Calculated properties

[PBE0-D4//rev-vdW-DF2] solid Cr(C8H12BN)(CO)3 (C8H12BN has SMILES C1=CB2CCCCN2C=C1), molecular solid, space group: P21/c, formula units per primitive cell: 4 (remark: the same calculation in rev-vdW-DF2 missed its lab check on differences between like compounds): E_sub (no ZPE or thermal corrections) = 107.5 kJ/mol, enthalpy change on sublimation at 298 K = 101.8 kJ/mol, D4 contribution to ΔE_sub (static) = 100.7 kJ/mol